1. Be6Te5Se (Cm): PBEsol (remark: doubtful: it includes the strain energy of another functional's geometry) enthalpy of mixing ΔH_mix from the F-43m end members BeSe and BeTe 13.32 meV/atom